Simulation summary

Task: estimate the r2SCAN+rVV10 result for an interfacial Si dangling bond (O₂Si back-bonds) at the Si(111)/SiO2 interface (1.4 Å into the amorphous SiO2 from interface 1, total charge 0, reaction: Si-H + H2O → Si-OH + H2) (remark: one path at one site in one model; not checked against measurements).
Answer: forward energy barrier 1.57 eV, backward barrier 2.14 eV and total-energy change from initial to final state -0.57 eV